Simulation summary

We ran r2SCAN on CaPtTeO6 (P-31c) and found that its electrons per atom (filled shells, Pt 5d) is 7.6, its band centre from the valence band top (filled shells, Pt 5d) is -3.44 eV, its electrons per atom (filled shells, Te 5s) is 0.8, its band centre from the valence band top (filled shells, Te 5s) is -9.89 eV, its electrons per atom (filled shells, Te 5p) is 1.2 and its band centre from the valence band top (filled shells, Te 5p) is -5.96 eV.

We ran r2SCAN on ordered ZnIn0.5Ga4.5 (I4_1/amd) and found that its electrons per atom (filled shells, Ga 4s) is 1.2, its band centre from the Fermi level (filled shells, Ga 4s) is -5.75 eV, its electrons per atom (filled shells, Ga 4p) is 2.1 and its band centre from the Fermi level (filled shells, Ga 4p) is -4.13 eV.

We ran r2SCAN on Ba2BiIrO6 (P-1) and found that its electrons per atom (filled shells, Ir 5d) is 6.3, its band centre from the valence band top (filled shells, Ir 5d) is -4.38 eV, its electrons per atom (filled shells, O 2p) is 5.0 and its band centre from the valence band top (filled shells, O 2p) is -3.46 eV.

We ran r²SCAN+U+rVV10 on MnSnF4 (C2) and found that its electrons per atom (filled shells, F 2p) is 5.7 and its band centre from the valence band top (filled shells, F 2p) is -4.47 eV.

When Cs2PoSe (Pnma) is calculated with r²SCAN+rVV10, the electrons per atom (filled shells, Cs 5p) is 6.0, the band centre from the valence band top (filled shells, Cs 5p) is -8.81 eV, the electrons per atom (filled shells, Po 6p) is 4.5, the band centre from the valence band top (filled shells, Po 6p) is -1.30 eV, the electrons per atom (filled shells, Se 4p) is 5.0 and the band centre from the valence band top (filled shells, Se 4p) is -1.61 eV.

We ran r2SCAN on LaMgAg2 (P6_3/mmc) and found that its electrons per atom (filled shells, La 5d) is 2.6, its band centre from the Fermi level (filled shells, La 5d) is -1.83 eV, its electrons per atom (filled shells, La 4f) is 0.1, its band centre from the Fermi level (filled shells, La 4f) is -1.96 eV, its electrons per atom (filled shells, Ag 4d) is 9.8 and its band centre from the Fermi level (filled shells, Ag 4d) is -5.17 eV.

We ran r2SCAN on HfRhIrPt (Pmmm) and found that its electrons per atom (filled shells, Pt 5d) is 8.8 and its band centre from the Fermi level (filled shells, Pt 5d) is -3.99 eV.

We ran r2SCAN on Na2CrSe3 (C2/m) and found that its electrons per atom (filled shells, Cr 3d) is 4.7, its band centre from the Fermi level (filled shells, Cr 3d) is -1.89 eV, its electrons per atom (filled shells, Se 4p) is 4.8 and its band centre from the Fermi level (filled shells, Se 4p) is -2.01 eV.

We ran r2SCAN on Ca2PtAl3 (P6_3/mmc) and found that its electrons per atom (filled shells, Pt 5d) is 9.1, its band centre from the Fermi level (filled shells, Pt 5d) is -3.73 eV, its electrons per atom (filled shells, Al 3p) is 2.7 and its band centre from the Fermi level (filled shells, Al 3p) is -2.82 eV.

When TiVMoPt (F-43m) is calculated with r2SCAN, the electrons per atom (filled shells, Ti 3d) is 2.8, the band centre from the Fermi level (filled shells, Ti 3d) is -2.53 eV, the electrons per atom (filled shells, V 3d) is 3.8, the band centre from the Fermi level (filled shells, V 3d) is -2.13 eV, the electrons per atom (filled shells, Mo 4d) is 5.6 and the band centre from the Fermi level (filled shells, Mo 4d) is -2.23 eV.

When K3UO4 (P2/c) is calculated with r²SCAN+U, the electrons per atom (filled shells, K 3p) is 6.0, the band centre from the valence band top (filled shells, K 3p) is -13.45 eV, the electrons per atom (filled shells, U 6d) is 1.6, the band centre from the valence band top (filled shells, U 6d) is -3.51 eV, the electrons per atom (filled shells, U 5f) is 2.5 and the band centre from the valence band top (filled shells, U 5f) is -1.46 eV.

When Ba2NiFe10Sn2O22 (P-3m1) is calculated with r²SCAN+U, the electrons per atom (filled shells, Ba 5p) is 5.9, the band centre from the valence band top (filled shells, Ba 5p) is -10.83 eV, the electrons per atom (filled shells, Ni 3d) is 8.2, the band centre from the valence band top (filled shells, Ni 3d) is -2.62 eV, the electrons per atom (filled shells, Fe 3d) is 5.7 and the band centre from the valence band top (filled shells, Fe 3d) is -5.77 eV.

We ran r²SCAN+rVV10 on C6H6NNaO3S (P2_1/c) and found that its electrons per atom (filled shells, H 1s) is 0.6, its band centre from the valence band top (filled shells, H 1s) is -6.44 eV, its electrons per atom (filled shells, S 3p) is 1.5 and its band centre from the valence band top (filled shells, S 3p) is -7.48 eV.

When Sc2OSe2 (Ibam) is calculated with r2SCAN, the electrons per atom (filled shells, Sc 3d) is 1.4, the band centre from the valence band top (filled shells, Sc 3d) is -3.50 eV, the electrons per atom (filled shells, O 2p) is 4.9, the band centre from the valence band top (filled shells, O 2p) is -4.96 eV, the electrons per atom (filled shells, Se 4p) is 4.7 and the band centre from the valence band top (filled shells, Se 4p) is -2.92 eV.

When MnZrSe4 (C2/m) is calculated with r²SCAN+rVV10, the electrons per atom (filled shells, Mn 3d) is 5.3, the band centre from the Fermi level (filled shells, Mn 3d) is -3.50 eV, the electrons per atom (filled shells, Zr 4d) is 2.7, the electrons per atom (filled shells, Se 4p) is 4.5 and the band centre from the Fermi level (filled shells, Se 4p) is -2.74 eV.

When Mn2Pd8Ga (Immm) is calculated with r2SCAN, the electrons per atom (filled shells, Ga 4p) is 2.0 and the band centre from the Fermi level (filled shells, Ga 4p) is -3.90 eV.

When La2AgSi3 (Imm2) is calculated with r2SCAN, the electrons per atom (filled shells, La 5d) is 2.2, the band centre from the Fermi level (filled shells, La 5d) is -2.32 eV, the electrons per atom (filled shells, La 4f) is 0.2, the band centre from the Fermi level (filled shells, La 4f) is -1.83 eV, the electrons per atom (filled shells, Ag 4d) is 9.7 and the band centre from the Fermi level (filled shells, Ag 4d) is -5.64 eV.

We ran r2SCAN on ScRhCuIn (F-43m) and found that its electrons per atom (filled shells, In 5s) is 1.2, its band centre from the Fermi level (filled shells, In 5s) is -6.50 eV, its electrons per atom (filled shells, In 5p) is 2.6 and its band centre from the Fermi level (filled shells, In 5p) is -3.07 eV.

We ran r²SCAN+rVV10 on CsICl2 (R-3m) and found that its electrons per atom (filled shells, Cs 5p) is 6.0, its band centre from the valence band top (filled shells, Cs 5p) is -7.05 eV, its electrons per atom (filled shells, I 5p) is 4.8, its band centre from the valence band top (filled shells, I 5p) is -1.83 eV, its electrons per atom (filled shells, Cl 3p) is 5.5 and its band centre from the valence band top (filled shells, Cl 3p) is -2.20 eV.

When Ca3La2Au2 (C2/m) is calculated with r2SCAN, the electrons per atom (filled shells, La 5d) is 2.5, the band centre from the Fermi level (filled shells, La 5d) is -1.15 eV, the electrons per atom (filled shells, La 4f) is 0.1, the band centre from the Fermi level (filled shells, La 4f) is -1.50 eV, the electrons per atom (filled shells, Au 5d) is 9.7 and the band centre from the Fermi level (filled shells, Au 5d) is -4.93 eV.

When La5RuTe2 (Pbam) is calculated with r²SCAN+rVV10, the electrons per atom (filled shells, Te 5s) is 1.6, the band centre from the Fermi level (filled shells, Te 5s) is -12.30 eV, the electrons per atom (filled shells, Te 5p) is 4.3 and the band centre from the Fermi level (filled shells, Te 5p) is -4.14 eV.

We ran r²SCAN+rVV10 on C7H14CdN2O11P2 (P-1) and found that its electrons per atom (filled shells, N 2p) is 3.4, its band centre from the valence band top (filled shells, N 2p) is -5.88 eV, its electrons per atom (filled shells, H 1s) is 0.5, its band centre from the valence band top (filled shells, H 1s) is -7.07 eV, its electrons per atom (filled shells, Cd 4d) is 10 and its band centre from the valence band top (filled shells, Cd 4d) is -6.39 eV.

We ran r2SCAN on CuNi2SeS2 (Cmc2_1) and found that its electrons per atom (filled shells, Cu 3d) is 9.6, its band centre from the Fermi level (filled shells, Cu 3d) is -2.50 eV, its electrons per atom (filled shells, Ni 3d) is 8.6, its band centre from the Fermi level (filled shells, Ni 3d) is -2.44 eV, its electrons per atom (filled shells, Se 4p) is 4.7 and its band centre from the Fermi level (filled shells, Se 4p) is -3.38 eV.

We ran r2SCAN on Ba2SnGe (Amm2) and found that its electrons per atom (filled shells, Ba 5p) is 6.0, its band centre from the Fermi level (filled shells, Ba 5p) is -14.30 eV, its electrons per atom (filled shells, Sn 5s) is 1.6, its band centre from the Fermi level (filled shells, Sn 5s) is -7.20 eV, its electrons per atom (filled shells, Sn 5p) is 3.5 and its band centre from the Fermi level (filled shells, Sn 5p) is -2.03 eV.

We ran r2SCAN on La6Fe2Au (Immm) and found that its electrons per atom (filled shells, Au 5d) is 9.5 and its band centre from the Fermi level (filled shells, Au 5d) is -4.66 eV.

When ZrNbSb (Pnma) is calculated with r2SCAN, the electrons per atom (filled shells, Sb 5p) is 3.5 and the band centre from the Fermi level (filled shells, Sb 5p) is -4.23 eV.

We ran r²SCAN+rVV10 on Ca2YGaTe5 (Cmc2_1) and found that its electrons per atom (filled shells, Te 5p) is 4.8 and its band centre from the valence band top (filled shells, Te 5p) is -2.02 eV.

When ordered BaPd2In0.5Ga1.5 (P-4m2) is calculated with r2SCAN, the electrons per atom (filled shells, Ba 5p) is 5.9, the band centre from the Fermi level (filled shells, Ba 5p) is -13.44 eV, the electrons per atom (filled shells, Pd 4d) is 9.4, the band centre from the Fermi level (filled shells, Pd 4d) is -3.12 eV, the electrons per atom (filled shells, In 5s) is 1.3 and the band centre from the Fermi level (filled shells, In 5s) is -5.42 eV.

We ran r2SCAN on W3Rh5 (Amm2) and found that its electrons per atom (filled shells, W 5d) is 4.8, its band centre from the Fermi level (filled shells, W 5d) is -3.05 eV, its electrons per atom (filled shells, Rh 4d) is 8.2 and its band centre from the Fermi level (filled shells, Rh 4d) is -3.40 eV.

We ran r²SCAN+rVV10 on Tl2UPuS4 (P2/m) and found that its electrons per atom (filled shells, Pu 6d) is 2.0, its electrons per atom (filled shells, Pu 5f) is 5.4, its band centre from the Fermi level (filled shells, Pu 5f) is -1.14 eV, its electrons per atom (filled shells, S 3p) is 4.5 and its band centre from the Fermi level (filled shells, S 3p) is -3.86 eV.

We ran r2SCAN on Ca2Ga3Al4Ge (P-4m2) and found that its electrons per atom (filled shells, Ge 4s) is 1.4, its band centre from the Fermi level (filled shells, Ge 4s) is -8.62 eV, its electrons per atom (filled shells, Ge 4p) is 2.9 and its band centre from the Fermi level (filled shells, Ge 4p) is -3.82 eV.

When LaPd2Si (Pnma) is calculated with r2SCAN, the electrons per atom (filled shells, Si 3p) is 2.9 and the band centre from the Fermi level (filled shells, Si 3p) is -3.23 eV.